First-principles data

At the HSE06 hybrid DFT level, monoclinic Br8Ce2LiTl (P2/m) shows a size of the largest magnetic moment inside any cerium atomic sphere of 0.99 Bohr magnetons. According to HSE06 hybrid DFT, trigonal Cl2HgV (P-3m1) has a size of the largest magnetic moment inside any vanadium atomic sphere of 2.47 Bohr magnetons. At the HSE06 hybrid DFT level, Ba2HfIrO6 (R-3m) shows a size of the largest magnetic moment inside any iridium atomic sphere of 0.52 Bohr magnetons. At the HSE06 hybrid DFT level, Li7FeO5F (P1) shows a size of the largest magnetic moment inside any iron atomic sphere of 3.04 Bohr magnetons and a size of the largest magnetic moment inside any oxygen atomic sphere of 0.13 Bohr magnetons. According to HSE06 hybrid DFT, monoclinic Li5Ni7O12 (C2) has a size of the largest magnetic moment inside any nickel atomic sphere of 1.68 Bohr magnetons and a size of the largest magnetic moment inside any oxygen atomic sphere of 0.11 Bohr magnetons. At the HSE06 hybrid DFT level, trigonal F9KMg2Rb3 (P-3m1) shows a size of the largest magnetic moment inside any fluorine atomic sphere of 0.16 Bohr magnetons. At the HSE06 hybrid DFT level, trigonal F6MoZn (P-31c) shows a size of the largest magnetic moment inside any molybdenum atomic sphere of 1.12 Bohr magnetons. According to HSE06 hybrid DFT, orthorhombic Fr3MnO4 (Imm2) has a size of the largest magnetic moment inside any manganese atomic sphere of 1.58 Bohr magnetons.